First-principles data

* a-SnO2:H_i, averaged over sites: HISS (remark: a learned potential made the glass; leaves out levels buried in the valence band, so may be too shallow) Kohn-Sham eigenvalue of the occupied H state minus E_CBM (q = -1) -2.33 eV
* a-InGaZnO4:H_i, averaged over 4 sites with neighbourhood 1 In + 1 Ga: hybrid DFT (HSE06) (remark: a learned potential made the glass; probably too shallow; leaves out levels buried in the valence band) Kohn-Sham eigenvalue of the occupied H state minus E_CBM (q = -1) -2.17 eV
* interstitial H in amorphous In-Zn oxide (In:Zn = 1:5), mean over 8 sites with 2 Zn around the site: hybrid DFT (HSE06) (remark: a learned potential made the glass; probably too shallow; leaves out levels buried in the valence band) Kohn-Sham eigenvalue of the occupied H state minus E_CBM (q = -1) -1.64 eV
* interstitial H in non-crystalline In-Ga oxide of metal ratio In:Ga = 1:2, averaged over 8 sites with neighbourhood 1 In + 1 Ga: hybrid DFT (HSE06) (remark: a learned potential made the glass; probably too shallow; leaves out levels buried in the valence band) Kohn-Sham eigenvalue of the occupied H state minus E_CBM (q = -1) -2.39 eV